Compound & Space group & Case & Method & Remark & Result \\
\hline
wurtzite InP & - & [1-100] axis strained uniaxially by -1.6% & GFN1-xTB (tight binding) & - & energy relative to the unstrained cell 1.570 meV/atom; uniaxial stress, positive in tension -1.174 GPa \\
Ca4BiAs & I4mm & at 1 GPa & DFT-PBE & without LO-TO splitting & highest zone-center phonon frequency 231 cm⁻¹ \\
AlHf$_{4}$N$_{3}$ & P6$_{3}$/mmc & in the Ti$_{4}$AlN$_{3}$ lattice & LAK & - & density of states within about 0.4 eV of the Fermi level 0.191 states/eV per atom \\
SnPbSi6 & R3m & - & PET-OMAD-S (machine-learned potential) & - & shear modulus (Hill average) 31.77 GPa; Young's modulus (Hill average) 82.48 GPa; elastic constant C11 114.3 GPa; elastic constant C12 49.20 GPa; elastic constant C13 40.80 GPa; elastic constant C33 122.4 GPa \\
ordered MgSn$_{0.5}$Ge$_{0.5}$O$_{3}$ & R3 & (11-20) in-plane biaxial strain of -1% & DFT-PBE & - & energy relative to the unstrained cell 2.301 meV/atom; mean in-plane stress, positive in tension -3.317 GPa \\
half-Heusler TiPtSn & F-43m & - & DFT (r2SCAN) & - & static dielectric constant 24.0 \\
ordered Sr$_{0.5}$Ca$_{0.5}$HfO$_{3}$ & P4/mmm & - & DFT (r2SCAN) & - & mean electron effective mass 0.50 electron masses \\
CoRhFe$_{2}$ & Cmcm & (001) in-plane biaxial strain of +3% & PET-OMat-S (machine-learned potential) & - & energy relative to the unstrained cell 20.37 meV/atom; mean in-plane stress, positive in tension 8.197 GPa \\